compound	case	functional	remark	result
substitutional Si on the C site near the interface of nitrided SiO2 on 4H-SiC(11-20)	in 4H-SiC, 5.3 Å from interface 2, site coordinated by 4 Si	HSE06	one site in one model	total spin magnetic moment (q = +1) 1 μB; Si–Si bond length, the shortest bond of the Si atom, in charge state +1 2.164 Å; Q(Si) from IAO analysis, charge state +1 -0.12 e; peak single-atom spin from Hirshfeld population analysis, on Si, in the +1 charge state 0.23 μB
a Si dangling bond (backed by three O) with added SH near the interface of SiO2 on Si(110)	4.3 Å into the amorphous SiO2 from interface 2	HSE06	one site in one model	total spin magnetic moment (q = 0) 0.00 μB